transition-state theory on rev-vdW-DF2//r2SCAN+rVV10 run on pristine TiN(100), reaction [C4H9S]* + MoO2Br2 → Br* + [C4H9S]MoO2Br* at a full inhibitor layer of butanethiol (bound by BuSH → C4H9S* + ½ H2; 5.6 per nm²), less one molecule per cell,, 1.78 nm² slab cell, gas phase at 10 Pa (remark: not checked against measurements; a higher saddle may lie on the way; from a constrained structure, not a true saddle; its electronic state is in doubt; the reference layer relaxed to a lower form; the top is only an upper limit; the top may be a constrained point on the way into the layer; the top of the way in, as none of the reaction's own was located; with estimated vibrations) finished: log10 of the rate constant of the reaction from the adsorbed state in s⁻¹ (400 °C) = 6.3, log10 of the forward rate per site in s⁻¹, ignoring the reverse reaction (400 °C) = -4.7
r2SCAN+rVV10 run on OH-terminated wz-CoO(0001), 5.7 bridge-bonded OH per nm², a model for cobalt's native oxide, bis(acetylacetonato)dicarbonylruthenium adsorbed, 1.40 nm² supercell (remark: not checked against measurements; a lower, reacted state exists) finished: molecular adsorption energy (negative if bound) = -1.05 eV